Calculated properties

With r2SCAN meta-GGA, we obtain for the (010) facet of monoclinic Hf8C4N3 (space group C2/m, No. 12) a r2SCAN molecular adsorption energy of H2O of -0.73 eV. Calculations on orthorhombic Fe8Tc (space group Fmmm, No. 69) with r2SCAN meta-GGA yield a formation energy from the elements of 0.02 eV/atom. With HSE06+D3, we obtain for monoclinic Pb15CaO16 (space group Cm, No. 8) a formation energy from the elements of -1.15 eV/atom. With r2SCAN meta-GGA, we obtain for the (100) facet of tetragonal AuPd23Sr8O32 (space group I-4m2, No. 119) a specific surface energy of 1.89 J m-2. With r2SCAN meta-GGA, we obtain for orthorhombic Au3Pd4 (space group Immm, No. 71) (remark: +3.60 eV on another face) a ΔE_ads(OOH) at the r²SCAN level of 3.85 eV. Calculations on rhombohedral InAsO3 (space group R3m, No. 160) with r2SCAN meta-GGA yield a r2SCAN-calculated ε_inf of 3.54. With r2SCAN meta-GGA, we obtain for hexagonal Zr11Sc (space group P6/mmm, No. 191) a mean atomic volume of 23.4 Å³/atom. Calculations on trigonal InSiS3 (space group P-31m, No. 162) with r2SCAN meta-GGA yield a calculated density of 3.46 g/cm^3, a decomposition energy (negative if stable) of 12 meV/atom and a cohesion energy of 3.90 eV/atom.